Computed values

According to LDA, neutral Zn on the Zr site (Zn$_\text{Zr}$) in ZrZn$_3$ [Pm$\bar{3}$m] (32-atom cell, Zr-rich) (remark: doubtful: it includes the strain energy of another functional's geometry) has a formation energy of 2.47 eV.
According to HSE06, a neutral Te vacancy (Vac$_\text{Te}$) (4-fold site) in V$_4$AgTe$_8$ [I$\bar{4}$m2] (26-atom cell, from the pure elements) (remark: doubtful: it includes the strain energy of another functional's geometry) has a formation energy of 1.02 eV.
At the r2SCAN+SOC level, neutral Ag on the La site (Ag$_\text{La}$) (next to 3 Ag and 4 Ni) in La$_2$NiAg [P2$_1$/m] (32-atom cell, from the pure elements) (remark: doubtful: it includes the strain energy of another functional's geometry) shows a formation energy of 1.00 eV.
According to MS2, a neutral As vacancy (V$_\text{As}$) (site 3 of 3) in Al$_6$As$_5$Sb [R3] (48-atom cell, from the pure elements) (remark: doubtful: it includes the strain energy of another functional's geometry) has a formation energy of 4.18 eV.
At the r2SCAN+rVV10 level, neutral In on the As site (In$_\text{As}$) (next to 1 Ga and 3 In) in In$_3$Ga$_4$P$_4$As$_3$ [R3m] (42-atom cell, from the pure elements) shows a formation energy of 2.42 eV.
At the PBEsol level, neutral Li on the P site (Li$_\text{P}$) (5-fold site) in LiAuP$_2$ [Cc] (32-atom cell, from the pure elements) shows a formation energy of 1.31 eV.
At the r2SCAN+D3(BJ)-ATM level, a neutral Ag vacancy (V$_\text{Ag}$) (5-fold site) in Sr$_2$Ag$_3$AlSn$_4$ [P$\bar{4}$m2] (30-atom cell, from the pure elements) shows a formation energy of 0.50 eV.
At the TPSS level, a neutral Ba vacancy (V$_\text{Ba}$) in BaAgSn [P4/nmm] (24-atom cell, from the pure elements) (remark: doubtful: it includes the strain energy of another functional's geometry) shows a formation energy of 2.82 eV.
At the LAK level, a neutral Te vacancy (V$_\text{Te}$) (site 3 of 6) in Mg$_3$Cd$_2$HgTe$_6$ [Cm] (36-atom cell, from the pure elements) (remark: doubtful: it includes the strain energy of another functional's geometry) shows a formation energy of 1.70 eV.
At the TM level, a neutral Tl vacancy (V$_\text{Tl}$) in TlCuF$_3$ [I4/mcm] (30-atom cell, from the pure elements) (remark: doubtful: it includes the strain energy of another functional's geometry) shows a formation energy of 2.90 eV.
At the PBEsol level, a neutral Cs vacancy (next to 1 H) in Cs4TeHI [I4mm] (35-atom cell, from the pure elements) shows a formation energy of 2.40 eV.
At the r2SCAN+D3(BJ)-ATM level, neutral Y on the Ag site (Y$_\text{Ag}$) in YAgS$_2$ [P3m1] (36-atom cell, from the pure elements) (remark: doubtful: it includes the strain energy of another functional's geometry) shows a formation energy of -1.19 eV.